At the r2SCAN level, BaPr<sub>2</sub>NiO<sub>5</sub> (Immm) shows a crystal density of 6.82 g/cm³ and a signed distance to the hull of all other phases (positive above) of 5 meV atom⁻¹. According to r²SCAN+rVV10, TlAuS<sub>2</sub> (P4/mbm) has a calculated band gap of 0.00 eV. According to PBE, CaSO<sub>4</sub> (I4<sub>1</sub>/amd) has a calculated band gap of 5.74 eV. At the r2SCAN level, Cs<sub>2</sub>AgAuO<sub>2</sub> (C2/m) shows an average volume per atom of 30.3 Å³ per atom. At the r2SCAN level, Ra5SbSe4 (C2/m) shows an average volume per atom of 41.8 Å³ per atom. According to r²SCAN+U, Na5Tl3Fe2O10 (C2/m) has an E<sub>f</sub> of -1.45 eV/atom. At the r²SCAN+U+rVV10 level, FeCl<sub>3</sub> (P6<sub>3</sub>/mcm) shows a maximum on-site magnetic moment of 4.04 μ_B, a μ<sub>0M</sub> of 0.00 T and an energy of the lowest non-ferromagnetic order relative to the ferromagnetic state of -8 meV per magnetic atom. As measured, FeCl3 (R-3) has an ordered moment of 4.3 μB (for Fe, 4.2 K). At the HSE06 level, GaOBr (Pca2<sub>1</sub>) shows a calculated direct band gap of 3.30 eV. At the r²SCAN+U level, ScCr<sub>2</sub>F<sub>7</sub> (C2/m) shows an E<sub>f</sub> of -3.29 eV/atom. At the an optimally tuned hybrid (PBE-based) level, LiCaAs (Pnma) shows a tuned fraction of short-range exact exchange of 30.6 % and a spread of the Wannier function used for tuning of 3.28 Å². According to r2SCAN, LiMoO2 (C2/c) has a net spin moment of 0.00 Bohr magnetons per atom. According to HSE06, Sm<sub>2</sub>O<sub>2</sub>Se (P-3m1) (remark: 4f levels left out) has a calculated direct band gap of 3.53 eV. According to r2SCAN, La<sub>9</sub>Cu<sub>2</sub>S<sub>8</sub> (R-3m) has a crystal density of 5.74 g/cm³, a signed distance to the hull of all other phases (positive above) of 14 meV atom⁻¹, a cohesion energy of 5.58 eV/atom and a N(E<sub>F</sub>) of 0.64 per eV per atom. According to r²SCAN+rVV10, CsRh<sub>3</sub>S<sub>4</sub> (P6/mmm) has an E<sub>f</sub> of -0.61 eV/atom. At the HSE06 level, RbAlTi2O6 (Immm) shows a calculated direct band gap of 4.81 eV. According to r2SCAN, NaAuSb (P63/mmc) has an E<sub>f</sub> of -0.35 eV/atom. According to r2SCAN, Ba<sub>2</sub>CdAs<sub>2</sub> (Cmc2<sub>1</sub>) has an E<sub>f</sub> of -1.16 eV/atom. At the r2SCAN level, Mg<sub>5</sub>Tl (R3) shows a net spin moment of 0.00 Bohr magnetons per atom. According to r²SCAN+rVV10, CrVO4-type AlPO<sub>4</sub> has a crystal density of 3.53 g/cm³, a signed distance to the hull of all other phases (positive above) of 26 meV atom⁻¹ and a cohesion energy of 5.98 eV/atom. Experiment gives AlPO4 (trigonal, P3121) a density of 2.56 g/cm³ (single crystal, 298 K). At the PBE level, Cr2TeO6 (P42/mnm) shows a calculated direct band gap of 0.38 eV. At the r2SCAN level, Zr<sub>3</sub>Au<sub>2</sub>Al (Fd-3m) shows a net spin moment of 0.00 Bohr magnetons per atom. At the r2SCAN level, MnRhPd (P4/nmm) shows an E<sub>f</sub> of -0.32 eV/atom. At the r2SCAN level, CsAuTeO<sub>5</sub> (Cmcm) shows a crystal density of 5.93 g/cm³, a signed distance to the hull of all other phases (positive above) of -59 meV atom⁻¹ and a cohesion energy of 3.61 eV/atom. According to r²SCAN+U, Al<sub>5</sub>Cr<sub>3</sub>O<sub>12</sub> (P1) has an E<sub>f</sub> of -3.00 eV/atom.